Computed values

When Mn3Se8V3 (R-3m) is calculated with r2SCAN meta-GGA, the theoretical VBM–CBM gap is 0.00 eV.